Compound; Case; Functional; Remark; Thermodynamic threshold (T = 0 K) [eV]
gas-phase dissociative ionization e⁻ + Ga(iPr)3 → Ga(iPr)2 + iPr⁺ + 2 e⁻; -; ωB97M-V//ωB97X-D3(BJ); not checked against measurements; 10.00
gas-phase dissociative ionization e⁻ + Ga(OEt)3 → Ga(OEt)2⁺ + OEt + 2 e⁻; -; ωB97M-V//ωB97X-D3(BJ); "not checked against measurements; a structure keeps a stray imaginary mode"; 10.66
electron-impact ion-pair formation from gas-phase GeH₃F giving GeH₂F⁺ and H⁻; -; ωB97M-V//ωB97X-D3(BJ); not checked against measurements; 10.98
electron-impact ion-pair formation from gas-phase WClBr₄ giving WClBr₃⁺ and Br⁻; -; r2SCAN-D4//ωB97X-D3(BJ); not checked against measurements; 6.62
gas-phase dissociative electron attachment e⁻ + Zr(CH2tBu)Cl3 → ZrCl3⁻ + CH2tBu; -; ωB97M-V//ωB97X-D3(BJ); "not checked against measurements; a ground state's spin is unsure"; 1.48
the gas-phase dissociative ionization e⁻ + AlEtCl → AlCl + C2H5⁺ + 2 e⁻; -; B2GP-PLYP-D3(BJ)//ωB97X-D3(BJ); not checked against measurements; 9.31
SbOBr⁺ formation from gas-phase SbOBr₂ (e⁻ + SbOBr₂ → SbOBr⁺ + Br + 2e⁻); -; PBE0-D3(BJ)//ωB97X-D3(BJ); not checked against measurements; 11.04
PF₃⁺ + Ir(CO) + 2e⁻ fragmentation channel of gas-phase Ir(CO)(PF₃) under electron impact; -; CCSD(T)//ωB97X-D3(BJ); not checked against measurements; 13.16
gas-phase ion-pair formation e⁻ + CH2NHMe → CH2=NH⁺ + CH3⁻ + e⁻; parent molecule: methylaminomethyl radical; r2SCAN-D4//ωB97X-D3(BJ); not checked against measurements; 10.64
reaction SiH₃(SH)(g) + e⁻ → SiH₃⁻(g) + SH(g); -; ωB97M-V//ωB97X-D3(BJ); not checked against measurements; 2.32
gas-phase dissociative electron attachment e⁻ + Ti(OEt)4 → Ti(OEt)3 + OEt⁻; -; B2GP-PLYP-D3(BJ)//ωB97X-D3(BJ); not checked against measurements; 2.58
the gas-phase dissociative ionization e⁻ + SnClBr3 → SnClBr2 + Br⁺ + 2 e⁻; -; B2GP-PLYP-D3(BJ)//ωB97X-D3(BJ); not checked against measurements; 14.62